HSEsol gives Cs₂NaVClF₅ (I4mm) (spins alternating (001) planes) a net magnetization of 0.0 μ_B/atom.
LDA predicts that CoPt₂ (I4/mmm) has a net magnetization of 0.8 μ_B/atom.
LDA predicts that fcc Ni (+1.5% uniaxial strain along [111]) has a net magnetization of 0.6 μ_B/atom. In experiments on unstrained Ni (Fm-3m), the saturation moment per atom is 0.62 μB (ground state).
AM05 predicts that UNiSb2 (P4/nmm) (remark: not the ground state) has a net magnetization of 0.4 μ_B/atom.